Calculated properties

We ran rev-vdW-DF2 on ligand dissociation Co(CH<sub>3</sub>NC(CH<sub>3</sub>)NCH<sub>2</sub>)* → Co* + CH<sub>3</sub>NC(CH<sub>3</sub>)NCH<sub>2</sub>* on the mixed Al/Co-terminated (110) face of CoAl (remark: the program warned about an electronic state) and found that its breaking Co-N bond distance at the TS is 2.98 Å, its ν‡ (magnitude of the imaginary frequency, fixed slab) is 90 cm^-1, its total net Bader charge of the adsorbed species in the TS geometry is -1.58 e and its zero-point vibrational energy correction to the forward reaction barrier is 0.02 eV.
We ran rev-vdW-DF2 on the reaction Co(CH3NC(CH3)NCH2)* → Co* + CH3NC(CH3)NCH2* on Co/Si-terminated CoSi(100) precovered with 6.8 SiCl per nm² (lateral cell area: 1.17 nm²) (remark: the layer has a lower arrangement that the search missed; the saddle has no imaginary mode on a rigid slab; the layer rearranges into a lower form than its reference) and found that its breaking Co-N bond distance at the TS is 2.19 Å, its total net Bader charge of the adsorbed species in the TS geometry is -1.15 e and its zero-point vibrational energy correction to the forward reaction barrier is -0.01 eV.